DFT results

crystal & case & method & remark & result \\
\hline
CrB on a ZnO(10$\bar{1}$0) substrate & - & r²SCAN & - & interface energy 2.45 J/m² \\
substitutional Bi on the Ge/Si site at the C49-TiSi$_2$(010)/Si$_{0.5}$Ge$_{0.5}$(001) interface & 1.62×10¹⁴ atoms/cm² & r²SCAN & a lone dopant may differ; an idealized interface; this method failed its lab check & energy relative to the main interface site (in place of Si, in the interior of Si0.5Ge0.5) 1.55 eV; energy relative to the main interface site (in place of Ge, in the interior of Si0.5Ge0.5) 1.51 eV; energy relative to the main interface site (in place of Si, in the sixth atomic layer of Si0.5Ge0.5) 1.39 eV; energy relative to the main interface site (in place of Si, in the third atomic layer of Si0.5Ge0.5) 0.94 eV; energy relative to the main interface site (in place of Si, in the first atomic layer of Si0.5Ge0.5) 0.37 eV; energy relative to the main interface site (in place of Si, in the first atomic layer of C49-TiSi2) 0.00 eV \\
ZrNi on Ge(111) & - & r²SCAN & - & interface energy -0.38 J/m² \\
CdI2-type PdTe$_2$(0001) on a tetragonal Ba$_2$CaWO$_6$(101) substrate & - & r²SCAN+rVV10 & this method failed a lab check: work of separation & work of separation 0.44 J/m² \\
hexagonal PtSb(10$\bar{1}$0) on an orthorhombic Al$_2$TiO$_5$(011) substrate & - & r²SCAN+rVV10 & this method failed a lab check: work of separation & work of separation 0.28 J/m² \\
P42/mnm SnO2(101) on I41/amd HfSiO4(110) & - & r²SCAN+rVV10 with HSE06 band edges & - & valence offset (film less substrate) 0.31 eV; conduction offset (film less substrate) -4.12 eV \\
crystalline Mo$_3$WN$_4$/amorphous ZrO$_2$, interfacial oxygen 2 nm⁻² & - & r²SCAN & a learned potential made the glass; this method failed its lab check & effective work function 4.341 eV \\
Pm-3m ScRh3(100) on I41/amd Mo2N(001) & - & r²SCAN+rVV10 & - & work of separation 4.06 J/m²; shortest distance across 2.18 Å; contact potential 1.24 eV \\
interstitial fluorine impurity at the interface between SiO$_2$ and 4H-SiC(0001) & 1.74×10¹⁴ atoms/cm² & r²SCAN & a nearly equal site gives another shift; energies inside the oxide are probably several eV too high; an idealized interface; this method failed its lab check & energy relative to the main interface site (as an interstitial, in the interior of 4H-SiC) 2.86 eV; energy relative to the main interface site (as an interstitial, in the interface) 0.00 eV; energy relative to the main interface site (as an interstitial, in the interior of SiO2) 0.68 eV \\
Ni(001) on MoO3(100) (molybdite structure) & - & r²SCAN+rVV10 with HSE06 band edges & - & electron barrier 0.38 eV \\
P63/mmc MnSb(10-10) on P-4m2 AlInP2(100) [zincblende (110)] & - & r²SCAN+rVV10 & this method failed a lab check: work of separation & work of separation 1.36 J/m² \\
orthorhombic In$_4$Se$_3$(100) on a rhombohedral RbErS$_2$(10$\bar{1}$1) substrate & - & r²SCAN+rVV10 & - & work of separation 0.62 J/m²; shortest distance across 2.53 Å; interface dipole 1.98 eV \\
Bi(0001) coating on MgB-terminated MgB$_2$(10$\bar{1}$4) & - & r²SCAN+rVV10 & - & spacing 1.65 Å \\
Im-3m Ra(110) on Fm-3m NiSi2(110) & - & r²SCAN+rVV10 & - & work of separation 1.73 J/m²; shortest distance across 2.98 Å; contact potential -2.36 eV \\
bilayer HfTiTe4 & - & r²SCAN+rVV10 & this method failed a lab check: work of separation & work of separation 0.331 J/m² \\
SiO$_2$(100) (P4$_1$2$_1$2)/tetragonal RbN$_3$(112) heterostructure & - & r²SCAN+rVV10 with HSE06 band edges & - & valence offset (film less substrate) -2.11 eV; conduction offset (film less substrate) -0.11 eV \\
rock-salt NbN(100)/orthorhombic Sb$_2$S$_3$(100) & - & r²SCAN+rVV10 with HSE06 band edges & this method failed a lab check: a barrier's change between two metals on one substrate & electron barrier 0.15 eV; hole barrier 1.64 eV \\
P-4m2 InGaAs2(112) [zincblende (110)] on F-43m HoAuSn(110) & - & r²SCAN+rVV10 with HSE06 band edges & 4f levels left out & valence offset (film less substrate) -0.65 eV; conduction offset (film less substrate) -0.13 eV \\
Pb$_3$Y/amorphous SiO$_2$ & - & r²SCAN & a learned potential made the glass & effective work function 4.138 eV; work function of the parted electrode 3.912 eV; unrelaxed work of separation 0.207 J/m² \\
cubic potassium bromide (100)/orthorhombic Ag2BaSnSe4(001) junction & - & r²SCAN+rVV10 & - & work of separation 0.22 J/m²; shortest distance across 3.12 Å; interface dipole -1.02 eV \\
cubic CdS(110)/orthorhombic Sr$_2$PdO$_3$(001) heterostructure & - & r²SCAN+rVV10 with HSE06 band edges & - & valence offset (film less substrate) -0.70 eV; conduction offset (film less substrate) -0.62 eV \\
crystalline Mo$_3$TiN$_4$/amorphous Al$_2$O$_3$, interfacial oxygen 4.5 nm⁻² & - & r²SCAN & a learned potential made the glass & work function of the parted electrode 5.738 eV \\
Pt$_3$Ca/amorphous SiO$_2$ & - & r²SCAN & a learned potential made the glass & effective work function 3.467 eV; work function of the parted electrode 2.740 eV; unrelaxed work of separation 1.225 J/m² \\
MoB on 3C-SiC(110) & - & r²SCAN & - & interface energy 2.30 J/m² \\
InGaP (In fraction 0.875)/InAsP (P fraction 0.3125) interface on a (001) InP substrate & - & HSE06 + SOC & - & electron barrier from the first layer into the second -0.330 eV; hole barrier from the first layer into the second -0.384 eV; theoretical first layer's gap 1.345 eV; theoretical second layer's gap 0.631 eV \\
ErSi on an InGaAs$_2$(110) substrate & - & r²SCAN with HSE06 band edges & this method failed a lab check: a barrier's change between two contacts on one III–V crystal; this method failed a lab check: a barrier's change between two nitrides or other such compounds on Si or Ge; 4f levels left out & electron barrier -0.29 eV; hole barrier 0.80 eV \\
F as an interstitial at the interface of NiSi2(111) on Si(111), type A & 1.95×10¹⁴ per cm² & HSE & another sort of site lies lower; a nearly equal site gives another shift; this method puts another site lower; a lone dopant may differ; an idealized interface; the same calculation in r2SCAN failed its lab check & segregation energy (from the interior of Si) -0.39 eV; segregation energy (from the interior of NiSi2) -1.56 eV; partition energy (inside NiSi2 less inside Si) 1.17 eV; shift of the electron barrier (doped less clean) 0.01 eV \\
Ir(111) coating on Mo-terminated MoB$_2$(0001) & - & r²SCAN+rVV10 & - & work of separation 5.62 J/m²; work of adhesion (at most twice the metal's surface energy) 5.62 J/m²; contact angle 21 degrees; spacing 2.27 Å \\
ZrB$_{12}$ on a GaN(0001) substrate & - & r²SCAN with HSE06 band edges & this method failed its lab check & electron barrier 1.50 eV; hole barrier 1.66 eV \\
hexagonal Nb$_4$AlC$_3$(0001) on a TaN(11$\bar{2}$0) (P$\bar{6}$2m) substrate & - & r²SCAN+rVV10 & - & shortest distance across 2.04 Å \\
B1 MgO(100) on a tetragonal MoO$_2$(001) substrate & - & r²SCAN+rVV10 & an idealized interface; this method failed its lab check & inverse interface capacitance with frozen ions 2.9 m²/F; added equivalent oxide thickness with frozen ions 1.0 Å \\
rhombohedral CdCN$_2$(01$\bar{1}$2) on a tetragonal InGaAs$_2$(100) [zincblende (110)] substrate & - & r²SCAN+rVV10 & - & work of separation 0.51 J/m²; shortest distance across 2.34 Å; interface dipole -0.17 eV \\